With r²SCAN, we obtain for Mg4Rh2GaAl (P-6m2, No. 187) an elastic constant C11 of 161 GPa, an elastic constant C12 of 87.3 GPa, an elastic constant C13 of 59.5 GPa, an elastic constant C33 of 99.6 GPa and an elastic constant C44 of 38.9 GPa.
Calculations on Mg3Rh2Si (Fd-3m, No. 227) with r²SCAN yield an occupation n_4d per Rh atom of 8.7, an EF-referenced center of mass of the occupied Rh 4d partial DOS of -2.77 eV, an occupation n_3p per Si atom of 3.1 and an EF-referenced center of mass of the occupied Si 3p partial DOS of -4.35 eV.
Calculations on UReB3 (P63/mmc, No. 194) with r²SCAN yield an abs(CQ) for B of 0.605 MHz and a highest-frequency B NQR line of 0.303 MHz.
With r²SCAN, we obtain for CoNi2Ir (Cm) a Co spin moment magnitude (with SOC) of 2.06 Bohr magnetons, an Ir spin moment magnitude (with SOC) of 0.54 Bohr magnetons and a net spin moment μS from a spin-orbit calculation of 3.84 μB per formula unit.